Simulation summary

La2Pt3AgGe4 [C222], Ga substituting for Ge (site 3 of 3), 1 in 12
functional: r2SCAN+SOC
density of states within about 0.4 eV of the Fermi energy: 0.441 states/eV per atom

V4InC2Sb [P-6m2]
functional: HSE12
density of states within about 0.4 eV of the Fermi energy: 0.394 states/eV per atom

UNCl [P4/nmm], Se substituting for Cl, 25% Se
functional: GGA-PBEsol
density of states within about 0.4 eV of the Fermi energy: 1.638 states/eV per atom
spin polarisation near the Fermi level: 90.98 %
net μ_spin per cell: 6.971 μ_B
maximum site-projected spin moment: 1.425 μ_B

Mo4AlGeC2 [P-6m2], neutral vacant molybdenum site (site 1 of 2), 32-atom cell
functional: GGA-PBEsol
density of states within about 0.4 eV of the Fermi energy: 0.547 states/eV per atom

WC-type WN, substitutional titanium impurity at the tungsten site, 1 in 18
functional: GGA-PBEsol
density of states within about 0.4 eV of the Fermi energy: 0.481 states/eV per atom

Cs2MnFeC6N6 [I4/mmm], substitutional phosphorus impurity at the carbon site, 1 in 12
functional: r²SCAN
density of states within about 0.4 eV of the Fermi energy: 0.081 states/eV per atom
spin polarisation near the Fermi level: -39.39 %
net μ_spin per cell: 1 μ_B
maximum site-projected spin moment: 0.954 μ_B

Sn3Si5Ge8 [R3m], neutral Ge vacancy (site 8 of 8), 48-atom cell
functional: GGA-PBEsol
remark: doubtful: it relaxed to a cell whose proportions differ from the given one's by over 8%
density of states within about 0.4 eV of the Fermi energy: 0.155 states/eV per atom

Cu6SbAsSe8 [Amm2]
functional: r²SCAN
density of states within about 0.4 eV of the Fermi energy: 0.509 states/eV per atom
mixing enthalpy with respect to Pmm2 Cu3AsSe4 and Pmm2 Cu3SbSe4: 1.587 meV atom⁻¹

Fe3Ni [Pm-3n]
functional: WC
density of states within about 0.4 eV of the Fermi energy: 0.932 states/eV per atom
spin polarisation near the Fermi level: -53.56 %
maximum site-projected spin moment: 2.621 μ_B

TaNb4VC3 [P3m1], neutral native tantalum interstitial, 36-atom cell
functional: r2SCAN+SOC
density of states within about 0.4 eV of the Fermi energy: 0.466 states/eV per atom

HfPd9Bi2 [P4/mmm], neutral bismuth-on-palladium antisite (site 1 of 4), 24-atom cell
functional: BLYP
density of states within about 0.4 eV of the Fermi energy: 0.694 states/eV per atom

Hf5TiN6 [P-6m2], substitutional zirconium impurity at the hafnium site (site 3 of 3), 1 in 20
functional: HSE06
density of states within about 0.4 eV of the Fermi energy: 0.190 states/eV per atom